formula; symmetry; case; theory; remark; surface energy σ [J/m²]; measured
InGa4As5; Imm2; (100)-oriented surface, 8.3 Å thick; PET-OMat-S (machine-learned potential); -; 0.51; -
MgCdS2; P3m1; (11-20) surface, 10.2 Å film; SevenNet-l3i5 (machine-learned potential); -; 0.43; -
Ga3PAs2; Imm2; (100) surface, 3.9 Å film; revPBE+D3(BJ); doubtful: it includes the strain energy of another functional's geometry; 0.85; -
ZrO2; P42/nmc; (100) surface, 9.0 Å film; DFT (LDA); doubtful: it includes the strain energy of another functional's geometry; 1.77; ZrO2 (tetragonal, P42/nmc): mean surface energy = 0.9 J/m² (nanostructure, surface enthalpy, nanocrystalline samples, area from XRD crystallite size, oxide melt solution calorimetry)